Computed values

formula & symmetry & system & functional & result \\
\hline
O & P42/mnm & at 4.5 GPa & LDA+SOC & maximum atom-resolved spin moment 0.797 Bohr magnetons; largest magnitude of the atomic orbital moment μL 0.001 Bohr magnetons \\
Mg3BN3 & P4/mmm & - & HSE12s & theoretical energy gap 1.38 eV \\